Simulation summary

Task: estimate the RPA@r2SCAN result for RbNaPH [#156].
Answer: formation energy from the elements -0.43 eV/atom

Q: What does r2SCAN+rVV10 give for NiPt3Al8 [Pm-3m]?
A: The formation energy from the elements is -0.81 eV/atom.